Calculated properties

Task: estimate the HSE06 result for AlInGa2As4 [Pc] (2 + 2 superlattice).
Answer: calculated band gap E<sub>g</sub> 1.2 eV